DFT results

RuP4H4 (space group C2/m); HSE06 hybrid DFT; calculated energy band gap 0.0 eV
ZnBe₂CrN₄ (space group No. 82); r²SCAN+rVV10; calculated energy band gap 1.2 eV
KTaN₂ (space group No. 33); r²SCAN+rVV10; net spin moment 0.0 μB per atom
RbNiWCl6 (space group P2221); r²SCAN+U+rVV10; calculated minimum direct energy gap 2.95 eV
Sr₂ZnO₂Br₂ (space group No. 139); r²SCAN+rVV10; enthalpy of formation -2.4 eV/atom
TaO₂Cl₂ (space group No. 66); r²SCAN+rVV10; density 5.06 g/cm3; decomposition energy (negative if stable) 22 meV atom⁻¹; crystal binding energy relative to isolated atoms 5.51 eV/atom
Li₃NbO₄ (space group No. 13), compare: structure; PBE against the same structure; E_PBE − E_PBE(lower structure in the trial's report) 5 meV atom⁻¹
YRu4Sn6 (space group I-42m); r2SCAN meta-GGA; volume per atom 21 Å³/atom
Sc₂Pb (space group No. 129); r2SCAN meta-GGA (remark: the magnetic order is undecided); E(lowest non-FM order) − E(FM) 1 meV per magnetic atom
Pb3Br2F4 (space group I4/mmm); r2SCAN meta-GGA; modulus of rigidity 19 GPa; elastic modulus 49 GPa
EuYbAs (space group No. 139); r2SCAN meta-GGA; enthalpy of formation -1.2 eV/atom
CoFeTa4O12 (space group Cmmm); r²SCAN+U; enthalpy of formation -2.8 eV/atom